Q: What does PET-OMat-S (machine-learned potential) give for hexagonal TaCo6Ge6 (space group P6/mmm)?
A: The GH is 93.85 GPa, the Young's modulus (Voigt–Reuss–Hill average) is 239.1 GPa, the C11 is 286.4 GPa, the C12 is 99.58 GPa, the C13 is 104.9 GPa and the C33 is 415.8 GPa.

Q: What does HSE06 give for Na2Li2NpO5 (space group Cm)?
A: The calculated energy separation between the highest filled and lowest empty states is 3.959 eV and the largest atomic spin magnetic moment is 0.975 Bohr magnetons.

Q: What does MACE-MPA-0 (machine-learned potential) give for a neutral O vacancy (site 5 of 8) in Mg5Zn3O8 (space group Pm) (32-atom cell, from the pure elements)?
A: The defect formation enthalpy ΔHf is 7.23 eV.

Q: What does PBEsol+D3(BJ) give for a free-standing 2D crystal of monoclinic GaAl2Te3 (space group C2/m) (1-layer)?
A: The E_f is -0.12 eV atom⁻¹.